First-principles data

SiH$_2$F* dissociation to SiH$_2$* + F* on the Ti$_5$Si$_3$(0001) surface exposing both Si and Ti
functional: optB88-vdW//rev-vdW-DF2
remark: not checked against measurements; the program warned about an electronic state
reaction energy with each species adsorbed separately: -0.77 eV

gaseous Ru(CNMe)⁺, cation of: (methyl isocyanide)ruthenium
functional: ωB97M-V//ωB97X-D3(BJ)
lowest-energy spin multiplicity: 4